Calculated properties

Crystal & Space group & System & Method & Strain perpendicular to the (0001) plane [%] \\
\hline
Al$_{2}$Ga$_{4}$N$_{3}$AsP$_{2}$ & #146 & +0.8% biaxial strain in the (0001) plane & DFT-r2SCAN & -0.371 \\
PtCo$_{6}$Ge$_{4}$ & #156 & +1.5% biaxial strain in the (0001) plane & DFT-PBEsol & -1.753 \\
RhC$_{6}$N$_{6}$H$_{3}$ & #162 & -1.2% biaxial strain in the (0001) plane & DFT-HSE06 & 1.416 \\
Mo$_{3}$NbHf$_{2}$ & #166 & -2% biaxial strain in the (0001) plane & DFT-r2SCAN & 1.920 \\
CrV2MoN4 & P-3m1 & +2% biaxial strain in the (0001) plane & DFT-r2SCAN & -0.819 \\
Ir$_{3}$PuB$_{2}$ & #191 & +1.6% biaxial strain in the (0001) plane & DFT-PBEsol & -1.161 \\
Ni3In & P63/mmc & +1.5% biaxial strain in the (0001) plane & DFT-PBEsol & -1.135 \\
In3GaTe2Se2 & R3m & -1.2% biaxial strain in the (0001) plane & HSE06+D3 & 0.503 \\
CsInI3 & R-3 & -1.5% biaxial strain in the (0001) plane & DFT-PBEsol & 1.839 \\
MnCo3 & P63/mmc & -2% biaxial strain in the (0001) plane & DFT-PBEsol & 1.148 \\
ordered Ga$_{0.875}$Al$_{0.125}$S & #156 & -1% biaxial strain in the (0001) plane & HSE06+D3 & 0.449 \\
Pb$_{6}$SSe$_{4}$Te & #156 & +2.4% biaxial strain in the (0001) plane & DFT-HSE06 & -2.436 \\
HgCo$_{2}$RhSc$_{4}$ & #166 & +2.4% biaxial strain in the (0001) plane & DFT-PBEsol & -2.253 \\
SnSi$_{7}$C$_{2}$Ge$_{6}$ & #160 & -0.8% biaxial strain in the (0001) plane & DFT-r2SCAN & 0.280 \\
CsTlTaCl6 & P3m1 & -1.5% biaxial strain in the (0001) plane & DFT-r2SCAN & 0.867 \\
HfSnSe4 & P-3m1 & -1% biaxial strain in the (0001) plane & r2SCAN+D3(BJ) & 0.578 \\
hcp copper & - & +1.5% biaxial strain in the (0001) plane & DFT-r2SCAN & -0.997 \\
AlCu$_{2}$Ti & #194 & +1.5% biaxial strain in the (0001) plane & DFT-r2SCAN & -0.719 \\
CrTlF$_{6}$ & #148 & -0.75% biaxial strain in the (0001) plane & DFT-PBEsol & 0.588 \\
ordered In$_{0.25}$Sc$_{0.75}$N & #160 & +1.2% biaxial strain in the (0001) plane & DFT-r2SCAN & -0.948 \\
tantalum diselenide & #166 & +1.6% biaxial strain in the (0001) plane & r2SCAN+D3(BJ) & -0.643 \\
Bi$_{2}$TeI & #166 & -2.4% biaxial strain in the (0001) plane & r2SCAN+D3(BJ) & 2.980 \\
ZrSiC2 & P3m1 & +2% biaxial strain in the (0001) plane & DFT-PBEsol & -1.266 \\
Zn$_{6}$CdSe$_{7}$ & #160 & +1.5% biaxial strain in the (0001) plane & DFT-HSE06 & -0.944 \\